Q: What does DFT (PBE) give for the (010) surface of mattagamite (CoTe$_{2}$) (film 6.3 angstroms in thickness) (remark: doubtful)?
A: The net moment is 0.27 μB per atom.

Task: estimate the DFT (PBE) result for the neutral C interstitial (C$_{\mathrm{i}}$) in B2 SiRu (supercell size: 32 atoms, chemical potential limit: Ru-rich) (remark: doubtful: it includes the strain energy of another functional's geometry).
Answer: defect formation energy 4.07 eV

Task: estimate the HSE06@PBE result for a (100)-oriented P2 Pd1 surface (C2/c, No. 15) (film 5.9 angstroms in thickness) (remark: doubtful: the step to a band edge, which was taken from another method's bands, may not hold here).
Answer: ionization potential 5.34 eV

Task: estimate the DFT (PBEsol) result for a (100)-oriented film of ordered PtGe$_{0.5}$Si$_{0.5}$ (approximately 7 Å thick, indexed in the ordered unit cell, with Pb on the outermost Ge sites).
Answer: mean distance to the nearest neighbour 2.437 Å, height between the outermost atoms 6.772 Å and distance from a replaced site to the nearest atom of the rest of the film 2.829 Å

Q: What does EAM (force field) give for Ag2 Pd1 (C2/m, No. 12)?
A: The volume is 16.1 Å³ per atom.

Task: estimate the optB88-vdW result for a 2D slab of Bi1 Sb5 Se9.
Answer: energy of formation -0.20 eV per atom

Task: estimate the PW91 result for Ge2 O8 Si1 Sn1 (Imm2, No. 44).
Answer: mean electron mass 0.25 electron masses

Q: What does DFT (PBEsol) give for a (110)-oriented tetragonal MoB surface (film 4.4 angstroms in thickness)?
A: The work function is 4.76 eV.

Task: estimate the DFT (PBEsol) result for a (100)-oriented Ni1 Pd1 surface (C2/m, No. 12) (film 12.8 angstroms in thickness).
Answer: density of states within about 0.2 eV of the Fermi level 1.620 states/eV per atom, spin polarisation near the Fermi level -77.78 % and largest spin moment on one atom 0.853 μB

Q: What does revPBE+D3(BJ) give for Br2 F8 K1 Na1 (I422, No. 97)?
A: The calculated widest gap near the Fermi level is 3.068 eV and the calculated gap between filled and empty levels is 3.068 eV.

Q: What does PBE+D3(BJ) give for a sheet of Bi3Se4 (R-3m) (1 layer)?
A: The work function is 4.51 eV.

Measurements on Fe (Im-3m) find a mean surface energy of 1.95 J/m² (in ultra high vacuum or helium).
Q: What does PET-OMat-S (machine-learned potential) give for the (111) surface of ferrite (Fe) (film 4.1 angstroms in thickness)?
A: The surface energy is 2.74 J/m².

Q: What does LAK give for Mg3 S1 Te2 (C2/m, No. 12)?
A: The hole mass (harmonic mean over directions) is 0.373 m_e.

Q: What does DFT (PBE) give for InGaAlBN4 (Pm)?
A: The volume is 10.8 Å³ per atom.

Task: estimate the DFT (PBEsol) result for Ag on the Zn site (AgZn) in Cd3 S3 Se1 Zn1 (Pm, No. 6) (1 out of 4).
Answer: lattice constant a 6.720 Å, lattice constant b 4.099 Å, lattice constant c 7.082 Å, mean distance from the doped site to its 4 nearest neighbours 2.523 Å and change in volume per atom 0.754 %

Task: estimate the HSE06@PBE result for Hf1 O3 Zn1 (R32, No. 155).
Answer: calculated band gap 5.27 eV

Task: estimate the DFT-LDA result for a (110)-oriented ordered Ta$_{0.5}$Nb$_{0.5}$C surface (P4/mmm, No. 123) (film 6.7 angstroms in thickness).
Answer: work function 3.65 eV

Q: What does DFT-LDA give for a 2D slab of S1 Te1 W1 (R3m, No. 160) (number of layers: 2)?
A: The cleavage energy is 0.36 J/m².

Task: estimate the HSE06@PBE result for a (010)-oriented beta-NaFeO2-type MgSiN$_{2}$ surface (film 6.5 angstroms in thickness).
Answer: ionization potential 6.29 eV

Q: What does HSE06@PBE give for a (010)-oriented Al1 As2 Ga4 In1 P4 surface (Cm, No. 8) (film 17.8 angstroms in thickness)?
A: The electron affinity is 4.13 eV.

Task: estimate the DFT (PBE) result for Al2 Ga1 In1 O6 (Cm, No. 8).
Answer: lattice constant a 11.46 Å, lattice constant b 3.158 Å and lattice constant c 6.808 Å

Q: What does r2SCAN+D3(BJ) give for a neutral Te vacancy (site 1 of 4) in MoTe2 (P21/m) (24-atom cell)?
A: The mean outward shift of the defect site's first shell of neighbours is -0.047 Å and the largest shift of a host atom is 0.269 Å.

Q: What does DFT (PBE) give for Ba3SrSi8 (R32)?
A: The energy of formation is -0.37 eV per atom.

Task: estimate the PET-OMAD-S (machine-learned potential) result for a neutral missing S atom (VS) in O1 S1 Sn1 (P2$_{1}$3, No. 198) (vs. pure elements, 24 atoms/cell).
Answer: defect formation energy 0.95 eV